Calculated properties

Within DFT-r2SCAN, V on Si's site at the C core of the Frank partial of vacancy type in SiC in P63mc (4H polytype, Burgers vector 1/4[0001], line along ⟨11-20⟩, fault plane (0001), lowest core structure found, one defect per 12.3 Å of line) (remark: this method missed its lab check in Si) is found to have a segregation energy to the dislocation for charge state 0, sign chosen so that positive means attraction of 1.79 eV, a segregation energy to the dislocation for charge state +1, sign chosen so that positive means attraction of 1.52 eV and a segregation energy to the dislocation for charge state -1, sign chosen so that positive means attraction of 2.12 eV.